[DFT-r2SCAN] Ni8Pt3Nb (No. 156): lattice constant a = 4.707 Å, lattice constant c = 7.597 Å